Computed values

We ran BEEF-vdW on the (001) surface plane of PuTe₂ in P4/nmm (8.7 Å thick) and found that its DOS within ~0.2 eV of EF is 1.760 states/eV per atom, its spin polarization ratio near the Fermi energy is 92.06 % and its maximum atom-resolved spin moment is 5.275 Bohr magnetons.
We ran MACE-MPA-0 (machine-learned potential) on the (010) surface plane of Pb₄SnSe₄Te in Cm (6.5 Å thick) and found that its surface energy is 0.36 J/m2.
We ran DFT-PBEsol on neutral antisite Pt on the S sublattice (site 1 of 4) in a sheet of SnPt₃S₈ (36 atoms/cell) (remark: doubtful) and found that its electron affinity (EA) is 4.70 eV.
We ran DFT-r2SCAN on Ge₅Si₂C in Cmm2 (remark: doubtful) and found that its DOS within ~0.4 eV of EF is 0.064 states/eV per atom.
We ran MACE-MPA-0 (machine-learned potential) on Sc2PdCuAl4 in Amm2 and found that its V/N is 17.0 Å3/atom.
We ran DFT-PBEsol on HfScZnAl₃ in R3m and found that its calculated bandgap energy is 0.00 eV.
We ran MACE-MPA-0 (machine-learned potential) on a neutral missing S atom (site 2 of 4) in ordered Cd₀.₇₅Zn₀.₂₅S in Cc (32-atom cell, chemical potentials of the pure elements) and found that its formation energy is 2.63 eV.
When Ir3CuZn4 in I4/mmm is calculated with r²SCAN+SOC (remark: doubtful: it includes the strain energy of another functional's geometry), the ΔEf is -0.19 eV atom⁻¹.